compound & symmetry & system & functional & remark & work function Φ [eV] \\
\hline
Ti$_2$Nb$_3$N$_5$ (titanium niobium nitride) & C2/m, monoclinic & (010) facet, 8.6 Å film & r2SCAN & - & 2.75 \\
Ti$_3$In$_2$ intermetallic & R$\bar{3}$m, rhombohedral & (10$\bar{1}$1) facet, 11.7 Å film & r2SCAN & doubtful & 4.19 \\
Ra$_2$AuO$_3$ (radium gold oxide) & Immm, orthorhombic & (100) facet, 7.7 Å film & PBEsol & - & 1.94 \\
Nb$_6$Mo$_5$Mn intermetallic & Immm, orthorhombic & (001) facet, 13.4 Å film & WC & - & 4.24 \\
Mg$_2$ZnSi (magnesium zinc silicide) & - & thin (010)-oriented layer, about 8 Å thick (on the ordered crystal's own axes), with Cd for the outermost Mg & BEEF-vdW & - & 4.63 \\
Ti$_3$AsSe$_3$(0001) & P6$_3$/m, hexagonal & 8.8 Å film & TM & - & 4.46 \\
Pd3Au2AgSn6 & C2/m & (100) surface, 6.6 Å film & HSE06 & - & 4.53 \\
Hf4AuS8 & F-43m & (001) surface, 15.6 Å film & MS-PBEl & - & 4.34 \\
Ta2WN3 & P-6m2 & (11-20) surface, 5.8 Å film & PBEsol & - & 4.51 \\
CoPt$_2$Ni$_3$ intermetallic & P3m1, trigonal & (11$\bar{2}$0) facet, 3.9 Å film & HSE06 & - & 4.64 \\
NiMnSTe & R3m, rhombohedral & 2D sheet, 3 layers & r2SCAN & doubtful & 4.83 \\
Hf2TaRu & P4/mmm & (110) surface, 4.5 Å film & PBEsol & - & 4.01 \\